Computed values

At the HSE06-D3//r²SCAN+rVV10 level, WF6 adsorbed on GaN(0001) with 3/4 ML F (three F per four top Ga atoms) (adsorbed as the whole molecule, 0.95 per square nanometre) (remark: not checked against measurements; the slab has an unscreened polarization field; a bond of the surface opens) shows an E_ads (negative for stable adsorption) of -1.19 eV.
At the RPBE//rev-vdW-DF2 level, cyclo[CH(SiH3)CHCHCHCH] on the Si-terminated ZrSi2 (021) facet (axis convention c < a < b) (remark: the same calculation in rev-vdW-DF2 missed its lab check) shows an adsorption energy (negative values indicate binding) of -0.01 eV and a reaction energy to form it from the gases SiH4, CH4 and H2 of 6.66 eV.